Simulation summary

1. rutile TiO2 (#136), Co dopant on a Ti site (Co(Ti)), charge -1, spin 2, about D2h symmetry, nucleus: Ti with 6 O at 1.94 to 1.99 Å, 3.55 Å from the atom with the most spin, mean of 4 alike: PBEsol on HSE06 geometries (remark: hardly checked against measurements for such a metal; the ground state is unsure) isotropic ⁴⁷Ti hyperfine coupling a 0.05 MHz, axial ⁴⁷Ti hyperfine coupling b (A∥ = a + 2b) -0.22 MHz
2. tetragonal SrTiO3, Co dopant on a Ti site (Co(Ti)), charge -1, spin 2, about C1 symmetry, nucleus: Ti with 6 O at 1.84 to 2.04 Å, 3.87 Å from the atom with the most spin, mean of 3 alike: r²SCAN on HSE06 geometries (remark: hardly checked against measurements for such a metal; the ground state is unsure; some of the distortion may be the host's own; in a test radical the isotropic part was over 25% off the all-electron value) isotropic ⁴⁷Ti hyperfine coupling a -2.01 MHz, axial ⁴⁷Ti hyperfine coupling b (A∥ = a + 2b) -0.29 MHz